Calculated properties

Formula, Symmetry, Functional, Remark, Net magnetic moment [μB/atom]
Au3LaI6, "R-3, no. 148", r2SCAN+rVV10, -, 0.00
PtBS3, "R-3, no. 148", r²SCAN, -, 0.00
SnFe4Lu, "F-43m, no. 216", r²SCAN, -, 1.78
CeB2C, "R-3m, no. 166", r²SCAN, -, 0.00
Mo2PrSi2C, "P4/mmm, no. 123", GGA-PBE, 4f moments left out, 0.00
GeTa2Te4, "P2/m, no. 10", r2SCAN+rVV10, -, 0.00
Ac2C2Te, "C2/m, no. 12", r²SCAN, -, 0.00
Rh2DyPr, "Fm-3m, no. 225", GGA-PBE, 4f moments left out, 0.00
Sn2RbCsI6, "Pm, no. 6", HSEsol, -, 0.00
CdNdCsTe3, "Cmcm, no. 63", r²SCAN, 4f moments left out, 0.00
SrBaLi2P2, "P-3m1, no. 164", r2SCANh, -, 0.00
Sn4Li11, "Pm-3m, no. 221", r²SCAN, -, 0.00
alpha-B, R-3m, r²SCAN, -, 0.00
Mn7Rh3, I41md, r²SCAN, the magnetic order is undecided, 0.40
FeUSi2, "Cmcm, no. 63", r²SCAN, -, 0.00
La2Lu4O9, C2/m, HSE, -, 0.00
LiCsTe, "P4/nmm, no. 129", r2SCANh, -, 0.00
Cu3Fe4ScO12, Im-3, r2SCAN+U, -, 0.00
NaNi2TeO6, P1, r2SCAN+rVV10, -, 0.00
BrCl, P2, r2SCAN+rVV10, -, 0.00
LiMn2FeF8, P-1, r2SCAN+U, -, 0.42
YRh2Si2, I4/mmm, r²SCAN, -, 0.00
La3FeSb6, C2, r²SCAN, -, 0.00
Ti12O7, R-3, r²SCAN, -, 0.00